{"compound": "Ti6GaBSb", "space_group": "P-6, hexagonal", "system": "+1% uniaxial deformation along [0001]", "method": "MACE-MPA-0 (machine-learned potential)", "energy relative to the unstrained structure [meV/atom]": 0.549, "uniaxial stress σ (positive in tension) [GPa]": 1.083}
{"compound": "ScRuFe2O6", "space_group": "R3, rhombohedral", "system": "[0001], [11-20] shear strain component = +2.25%", "method": "DFT-PBEsol", "max. atomic spin moment ms [μ_B]": 3.504, "energy relative to the unstrained structure [meV/atom]": 0.583, "shear stress [GPa]": 0.835}